First-principles data

According to r2SCAN, LuPd2Si2(001) (I4/mmm) (terminated by a half layer of Si, with Lu beneath and, on the other side, terminated by a half layer of Si, with 2 Pd beneath) has a mean specific surface energy of 1.65 J/m^2 and an average tensile surface stress (τ_11 + τ_22)/2 of 1.4 N/m. According to r2SCAN, antiperovskite Mn3PtN(111) (Pm-3m) (terminated by a half layer of N, with Mn3Pt beneath) has a mean specific surface energy of 1.80 J/m^2 and an average tensile surface stress (τ_11 + τ_22)/2 of 1.0 N/m. At the r2SCAN level, the (001) surface of Fe2Se3S (Pm) (ending in S over Fe and, on the other side, ending in Se over Fe and Se) shows a mean specific surface energy of 1.19 J/m^2 and an average tensile surface stress (τ_11 + τ_22)/2 of 0.3 N/m. According to r2SCAN, Li2Sn5(100) (P4/mbm) (Sn-terminated, with Sn and Li beneath and, on the other side, Sn-terminated, with Li beneath) has a mean specific surface energy of 0.48 J/m^2 and an average tensile surface stress (τ_11 + τ_22)/2 of 0.6 N/m. According to r2SCAN, FeSi4P4(001) (P1) (Si-terminated, with P, Si and P beneath and, on the other side, P-terminated, with Si, P and Fe beneath) has a mean specific surface energy of 1.49 J/m^2 and an average tensile surface stress (τ_11 + τ_22)/2 of 1.1 N/m. According to r2SCAN, Ti5NbBi2(110) (P-4m2) (terminated by 2 Bi, with 2 Ti beneath and, on the other side, terminated by 2 Ti, with TiNb beneath) has a mean specific surface energy of 1.47 J/m^2 and an average tensile surface stress (τ_11 + τ_22)/2 of 2.4 N/m. According to r2SCAN, LaPtIn(11-21) (P-62m) (terminated by a half layer of PtIn, with 2 Pt beneath and, on the other side, terminated by a half layer of PtIn, with La beneath) has a mean specific surface energy of 1.06 J/m^2 and an average tensile surface stress (τ_11 + τ_22)/2 of 1.0 N/m. At the r2SCAN level, ordered CaIn4.5Ga0.5(001) (P4/mmm) (InGa-terminated, with 2 In beneath and, on the other side, terminated by 2 In, with Ca beneath) shows a mean specific surface energy of 0.45 J/m^2 and an average tensile surface stress (τ_11 + τ_22)/2 of 1.3 N/m. According to r2SCAN, the (211) surface of BaRu4Sb12 (Im-3) (ending in Sb over BaRu2 and, on the other side, ending in Sb over Sb and Sb) has a mean specific surface energy of 1.11 J/m^2 and an average tensile surface stress (τ_11 + τ_22)/2 of 0.3 N/m. At the r2SCAN level, the (101) surface of Ni2RhS4 (Imma) (ending in Ni over Ni and 3 S and, on the other side, ending in Ni over 3 S) shows a mean specific surface energy of 0.84 J/m^2 and an average tensile surface stress (τ_11 + τ_22)/2 of -0.4 N/m. According to r2SCAN, the (113) surface of Cu2MgSiSe2S2 (Fmm2) (ending in Cu over S and, on the other side, ending in Se over Si) has a mean specific surface energy of 0.52 J/m^2, an unoccupied surface-state depth (E_c − E_ss) of 0.37 eV and an average tensile surface stress (τ_11 + τ_22)/2 of 0.3 N/m. At the r²SCAN+rVV10 level, CdInSbTe(01-18) (R3m) (CdInSbTe-terminated, with CdInSbTe beneath) shows a mean specific surface energy of 0.46 J/m^2 and an average tensile surface stress (τ_11 + τ_22)/2 of 0.4 N/m. At the r2SCAN level, the (100) surface of Sr3Pt4Si2 (C2/m) (ending in Sr over PtSi and, on the other side, ending in Sr over Sr and PtSi) shows a mean specific surface energy of 0.77 J/m^2 and an average tensile surface stress (τ_11 + τ_22)/2 of 0.3 N/m. At the r²SCAN+U level, Ba6Ni5O15(10-11) (R32) (O-terminated, with BaNi beneath and, on the other side, O-terminated, with BaO beneath) shows a mean specific surface energy of 0.90 J/m^2, an occupied surface-state energy referenced to the valence band top of 0.16 eV, an unoccupied surface-state depth (E_c − E_ss) of 0.56 eV and an average tensile surface stress (τ_11 + τ_22)/2 of 0.4 N/m. At the r2SCAN level, Ca2LaAg2Al7(0001) (R-3m) (Al-terminated, with Ca beneath and, on the other side, Ca-terminated, with 3 Al beneath) shows a mean specific surface energy of 1.07 J/m^2 and an average tensile surface stress (τ_11 + τ_22)/2 of 1.3 N/m. According to r2SCAN, CsCl-type LiHg(100) (Hg-terminated, with Li beneath and, on the other side, Li-terminated, with Hg beneath) has a mean specific surface energy of 0.64 J/m^2 and an average tensile surface stress (τ_11 + τ_22)/2 of 0.4 N/m. At the r2SCAN level, Fe3Co4Si(101) (I4/mmm) (terminated by a half layer of Co, with Si beneath and, on the other side, terminated by a half layer of Co, with Fe, Co, Fe, Co and Fe beneath) shows a mean specific surface energy of 2.76 J/m^2 and an average tensile surface stress (τ_11 + τ_22)/2 of 2.4 N/m. At the r2SCAN level, the (0001) surface of Zr6RuTe2 (P-62m) (ending in Zr3Ru over Zr3Te2 and, on the other side, ending in Zr3Te2 over Zr3Ru) shows a mean specific surface energy of 1.57 J/m^2 and an average tensile surface stress (τ_11 + τ_22)/2 of 0.9 N/m. At the r2SCAN level, ordered Ge0.3125Si0.6875(001) (Cm) (terminated by a half layer of Ge, with Si beneath and, on the other side, terminated by a half layer of Ge, with Ge and Ge beneath) shows a mean specific surface energy of 1.38 J/m^2, an unoccupied surface-state depth (E_c − E_ss) of 0.58 eV and an average tensile surface stress (τ_11 + τ_22)/2 of 1.3 N/m. According to r²SCAN+rVV10, TeS(01-1) (P1) (TeS-terminated, with S beneath and, on the other side, S-terminated, with Te beneath) has a mean specific surface energy of 0.37 J/m^2 and an average tensile surface stress (τ_11 + τ_22)/2 of 0.1 N/m. At the r2SCAN level, YCr6Ge6(100) (Amm2) (terminated by 2 Ge, with Ge beneath and, on the other side, Ge-terminated, with 3 Cr beneath) shows a mean specific surface energy of 1.37 J/m^2 and an average tensile surface stress (τ_11 + τ_22)/2 of 1.4 N/m. According to r2SCAN, the (0001) surface of PrCuIn (P-62m) (ending in Pr3Cu over Cu2In3 and, on the other side, ending in Cu2In3 over Pr3Cu) has a mean specific surface energy of 1.23 J/m^2 and an average tensile surface stress (τ_11 + τ_22)/2 of 0.8 N/m. According to r2SCAN, cubic perovskite BaNbO3(100) (Pm-3m) (NbO2-terminated, with BaO beneath and, on the other side, BaO-terminated, with NbO2 beneath) has a mean specific surface energy of 1.27 J/m^2 and an average tensile surface stress (τ_11 + τ_22)/2 of 2.4 N/m. At the r2SCAN level, L12 TiCo3(110) (TiCo-terminated, with 2 Co beneath and, on the other side, terminated by 2 Co, with TiCo beneath) shows a mean specific surface energy of 2.69 J/m^2 and an average tensile surface stress (τ_11 + τ_22)/2 of 0.9 N/m.